Task: estimate the DFT-r2SCAN result for Sc6CoRu [I4/mmm].
Answer: DOS at the Fermi level 0.62 per eV per atom

Task: estimate the DFT-r2SCAN result for ScPdPtCu [I-4m2].
Answer: DOS at the Fermi level 0.28 per eV per atom

Task: estimate the DFT-r2SCAN result for SrMgGe3 [Cmcm].
Answer: DOS at the Fermi level 0.29 per eV per atom

Task: estimate the DFT-r2SCAN result for V2Ru2Ga [Cmcm].
Answer: DOS at the Fermi level 0.37 per eV per atom

Q: What does DFT-r2SCAN give for YPd3Au3 [R-3]?
A: The DOS at the Fermi level is 0.38 per eV per atom.

Q: What does DFT-r2SCAN give for La3Rh3Si2 [Pnma]?
A: The DOS at the Fermi level is 0.56 per eV per atom.

Task: estimate the DFT-r2SCAN result for BaCaF5 [Pmmm].
Answer: DOS at the Fermi level 0.57 per eV per atom

Task: estimate the DFT-r2SCAN result for antiperovskite Pr3AlC [Pm-3m].
Answer: DOS at the Fermi level 0.40 per eV per atom

Q: What does DFT-r2SCAN give for Zr2Ni2Pd [P4/mbm]?
A: The DOS at the Fermi level is 0.63 per eV per atom.

Q: What does DFT-r2SCAN give for Rh3Zn2Ge [Cmmm]?
A: The DOS at the Fermi level is 0.23 per eV per atom.

Task: estimate the DFT-r2SCAN result for Au2ZnIn2 [Pmmn].
Answer: DOS at the Fermi level 0.27 per eV per atom

Q: What does DFT-r2SCAN give for SrRhAgAs [P4/nmm]?
A: The DOS at the Fermi level is 0.33 per eV per atom.

Q: What does DFT-r2SCAN give for CuFeSe4 [P21/c]?
A: The DOS at the Fermi level is 0.48 per eV per atom.

Task: estimate the r²SCAN+rVV10 result for LaSe2 [P4/nmm].
Answer: DOS at the Fermi level 0.15 per eV per atom

Task: estimate the DFT-r2SCAN result for C15 TbMn2 [Fd-3m].
Answer: DOS at the Fermi level 0.71 per eV per atom

Q: What does r²SCAN+U give for SrV7O12 [C2/m]?
A: The DOS at the Fermi level is 0.17 per eV per atom.